When RuNiGeSi (space group P4mm, tetragonal) is calculated with DFT-PBEsol, the volume is 12.4 Å³ per atom.